Calculated properties

[r2SCAN with HSE06's shift] amorphous Se-As-Sb (24 at.% As and 16 at.% Sb, balance Se) (remark: a learned potential made the glass): n at 1550 nm = 3.082
[r2SCAN+rVV10] amorphous AlZrHfON (27.5 at.% Al, 11.4 at.% Zr, 3.4 at.% Hf, 31.8 at.% O and 26 at.% N) (remark: a learned potential made the glass): mass per unit volume = 4.506 g/cc, Young's modulus E = 168 GPa, average cation coordination number = 4.71, mean bond length = 1.973 angstrom, ΔE_f = -2.46 eV atom⁻¹
[a learned potential] amorphous SiYMgTiON (17.4 at.% Si, 11.1 at.% Y, 7.9 at.% Mg, 3.2 at.% Ti, 50.2 at.% O and 10.3 at.% N): density (d) = 3.579 g/cc, number density (ρ_N) = 78.02 atoms/nm³, average cation coordination number = 4.994
[HSE] amorphous Si-Ti-O (cation ratio Si:Ti = 92:8) (remark: a learned potential made the glass): calculated gap with tail states = 5.17 eV
[r2SCAN+rVV10] amorphous Se-Ge (43 at.% Ge, balance Se) (remark: a learned potential made the glass): mass per unit volume = 4.590 g/cc, Young's modulus E = 24.7 GPa, average atomic coordination = 2.84, mean bond length = 2.448 angstrom, ΔE_f = -0.162 eV atom⁻¹
[r2SCAN with HSE06's shift] amorphous aluminum tantalum titanium silicon oxide (Ta/(Al+Ta+Ti+Si) = 0.18, Ti/(Al+Ta+Ti+Si) = 0.17, Si/(Al+Ta+Ti+Si) = 0.13) (remark: a learned potential made the glass): calculated E_g (Tauc) = 4.37 eV, n at 633 nm = 1.877
[r2SCAN with HSE06's shift] amorphous hafnium lanthanum yttrium barium oxide (La/(Hf+La+Y+Ba) = 0.3, Y/(Hf+La+Y+Ba) = 0.15, Ba/(Hf+La+Y+Ba) = 0.08) (remark: a learned potential made the glass): calculated E_g (Tauc) = 5.40 eV, n at 633 nm = 2.028
[r2SCAN with HSE06's shift] amorphous tantalum aluminum hafnium oxide (Al/(Ta+Al+Hf) = 0.27, Hf/(Ta+Al+Hf) = 0.25) (remark: a learned potential made the glass): calculated E_g (Tauc) = 4.83 eV, n at 633 nm = 2.019
[r²SCAN] amorphous aluminum silicon phosphorus oxide (Si/(Al+Si+P) = 0.36, P/(Al+Si+P) = 0.07) (remark: a learned potential made the glass): dielectric constant κ (static) = 5.43
[r²SCAN] amorphous tin indium magnesium oxide (Sn0.78In0.11Mg0.11O1.835) (remark: a learned potential made the glass): dielectric constant κ (static) = 14.5
[r2SCAN+rVV10] amorphous Se-Ge-As-S (27 at.% Ge, 23 at.% As and 19 at.% S, balance Se) (remark: a learned potential made the glass): mass per unit volume = 4.032 g/cc, Young's modulus E = 20.8 GPa, average atomic coordination = 2.76, mean bond length = 2.378 angstrom, ΔE_f = -0.131 eV atom⁻¹
[r2SCAN+rVV10] amorphous tantalum yttrium oxide (Y/(Ta+Y) = 0.44) (remark: a learned potential made the glass): mass per unit volume = 7.054 g/cc, Young's modulus E = 104 GPa, average cation coordination number = 6.34, mean bond length = 2.144 angstrom, ΔE_f = -3.41 eV atom⁻¹
[r²SCAN] amorphous In85Ge8Zn7 oxide (remark: a learned potential made the glass): dielectric constant κ (static) = 15.2
[r2SCAN+rVV10] amorphous hafnium tantalum silicon oxide (Ta/(Hf+Ta+Si) = 0.27, Si/(Hf+Ta+Si) = 0.18) (remark: a learned potential made the glass): mass per unit volume = 7.529 g/cc, Young's modulus E = 108 GPa, average cation coordination number = 5.60, mean bond length = 1.998 angstrom, ΔE_f = -3.36 eV atom⁻¹
[r2SCAN with HSE06's shift] amorphous Sb29Te71 (remark: a learned potential made the glass; this method failed a lab check: Tauc gap, between like materials): calculated E_g (Tauc) = 0.621 eV
[r²SCAN] amorphous Hf61Y27La12 oxide (remark: a learned potential made the glass): dielectric constant κ (static) = 19.9
[r2SCAN+rVV10] amorphous Te-S-Sb (26 at.% S and 16 at.% Sb, balance Te) (remark: a learned potential made the glass): mass per unit volume = 5.186 g/cc, Young's modulus E = 20.5 GPa, average atomic coordination = 2.32, mean bond length = 2.687 angstrom, ΔE_f = 0.00916 eV atom⁻¹
[r²SCAN] amorphous Al46Si39Hf15 oxide (remark: a learned potential made the glass): dielectric constant κ (static) = 7.54
[r2SCAN with HSE06's shift] amorphous Te-Ge-Si (29 at.% Ge and 22 at.% Si, balance Te) (remark: a learned potential made the glass): n at 1550 nm = 3.961
[r2SCAN+rVV10] amorphous Hf51Al31Y18 oxide (remark: a learned potential made the glass): mass per unit volume = 7.146 g/cc, Young's modulus E = 144 GPa, average cation coordination number = 5.89, mean bond length = 2.074 angstrom, ΔE_f = -3.62 eV atom⁻¹
[r2SCAN with HSE06's shift] amorphous Sb25Ga15Se60 (remark: a learned potential made the glass): n at 1550 nm = 3.074
[r²SCAN] amorphous Si:H (43 at.% H, 1.790 g/cm3) (remark: a learned potential made the glass): dielectric constant κ (static) = 9.03
[r2SCAN+rVV10] amorphous aluminum titanium silicon oxide (Ti/(Al+Ti+Si) = 0.36, Si/(Al+Ti+Si) = 0.11) (remark: a learned potential made the glass): mass per unit volume = 3.357 g/cc, Young's modulus E = 135 GPa, average cation coordination number = 4.90, mean bond length = 1.847 angstrom, ΔE_f = -3.21 eV atom⁻¹
[r2SCAN+rVV10] amorphous IGTO (In:Ga:Sn = 71:23:6) (remark: a learned potential made the glass): mass per unit volume = 6.583 g/cc, Young's modulus E = 111 GPa, average cation coordination number = 5.41, mean bond length = 2.102 angstrom, ΔE_f = -1.83 eV atom⁻¹